Task: estimate the HISS result for F_O in amorphous In-Ga-Zn-O (In:Ga:Zn = 2:1:1) (O site with Zn–O = 1.97 Å and In–O = 2.16, 2.18, 2.26 Å before defect formation, E_F = E_CBM, chemical potentials from ½F2 and ½O2) (remark: a learned potential made the glass; not checked against measurements; one site in one model).
Answer: defect formation energy E^f[X^q] for q = +1 -0.93 eV and defect formation energy E^f[X^q] for q = -1 0.02 eV

Task: estimate the ωB97M-V//ωB97X-D3(BJ) result for gaseous NiH2 (name: nickel dihydride) (remark: not checked against measurements; a ground state's spin is unsure).
Answer: adiabatic ionization energy (rearranged cation) 7.26 eV, vertical electron affinity (VEA) 1.24 eV and adiabatic electron affinity EA_ad 1.81 eV

Q: What does rev-vdW-DF2 give for SiCl4 on a (2×1)-O overlayer at threefold hollows on W(110), θ_O = 1/2 ML (coverage 0.88 per nm², reacted: split into SiCl3 (on O) and Cl (on W), 1 Si-Cl bond opened) (remark: not checked against measurements; other products may be lower)?
A: The reaction energy for chemisorption from the gas, with reaction at the surface (negative = exothermic) is -1.40 eV.

Q: What does LAK on r2SCAN geometries give for an O atom (bonded to 1 Ga and 3 Zn at 1.87 to 2.08 Å) in amorphous mixed oxide of indium, gallium and zinc in the atomic proportions 1:3:2 (quenched sample no. 3, free of defects) (remark: such values missed their lab check; a learned potential made the glass)?
A: The ¹⁷O NMR quadrupolar coupling parameter C_Q is 2.60 MHz.

Q: What does transition-state theory on ωB97M-V//r2SCAN+rVV10 give for the reaction OH* + BuPO3H2 → O2P(OH)Bu* + H2O (BuPO3H2 = butylphosphonic acid) on a-SiO2 slab with 4.1 surface OH per nm² (surface cell area 1.45 nm², p = 10 Pa) (remark: r2SCAN+rVV10 missed its lab check on sticking probabilities; one patch of a glass that a learned potential made; the slab has a lower form)?
A: The log10 of the net turnover frequency in s⁻¹ at 150 °C, neglecting competing reactions is 0.5, the log10 of the net turnover frequency in s⁻¹ at 250 °C, neglecting competing reactions is 0.8, the log10 of the net turnover frequency in s⁻¹ at 350 °C, neglecting competing reactions is -0.1 and the log10 of the net turnover frequency in s⁻¹ at 450 °C, neglecting competing reactions is -0.7.

Q: What does RPBE give for Al impurity at the (10-11) symmetric tilt boundary with [1-210] tilt axis in hexagonal close-packed Ru (one impurity atom per 0.66 nm²) (remark: only its sign in r2SCAN was checked against measurements)?
A: The Rice-Wang embrittlement energy per solute atom, signed negative for embrittlers and positive for cohesion enhancers, solute at its lowest-energy site on either fracture surface is -0.53 eV.

Q: What does r²SCAN give for H_i in amorphous Ga2O3 (defect charge -1, Ga–H bond of 1.55 Å, H to nearest O 2.28 Å) (remark: a learned potential made the glass; this method's wavenumbers just missed their lab check)?
A: The highest harmonic wavenumber of H is 2029 cm⁻¹ and the net atomic charge of H from Bader analysis is -0.45 e.

Task: estimate the r²SCAN result for a Ga atom (bonded to 4 O; 3.20 Å from the defect) at interstitial H (charge -1; as H on metal; nearest metals Ga at 1.5 Å, In at 3.0 Å, In at 3.0 Å, Ga at 3.1 Å and Ga at 3.2 Å) in amorphous oxide of In and Ga in the atomic ratio 1:2 (remark: not checked against measurements; a learned potential made the glass; usually not the lowest form at this charge; without the cell's charged background, about 0.2 eV higher per unit of positive charge; with the core hole its sign may differ).
Answer: Ga 1s BE shift (initial state only) vs. mean Ga BE of the defect-free film 0.26 eV and ΔE_B(Ga 1s, initial state) with respect to the same site in the defect-free cell 0.01 eV